crystal; symmetry; system; method; remark; result; measured
InBP2; R3m; -; PET-OMAD-S (machine-learned potential); without LO-TO splitting; top optical phonon 707 cm-1; -
zinc-blende AlAs; F-43m; -0.75% biaxial strain in the (001) plane; PBEsol; -; "longitudinal speed of sound in a polycrystal 5.843 km/s; transverse speed of sound in a polycrystal 3.266 km/s; elastic Debye temperature 382.5 K"; "unstrained AlAs (F-43m): longitudinal speed of sound = 5.7 km/s (approximate, derived from GaAs/AlAs superlattice line frequencies with elastic model, along growth axis, Raman folded acoustic phonons); unstrained AlAs (cubic, F-43m): Debye temperature = 417 K (300 K)"